| crystal | space group | functional | calculated band gap [eV] |
|---|---|---|---|
| N1 O2 Zr5 | #15 | HSE06 hybrid DFT | 0.00 |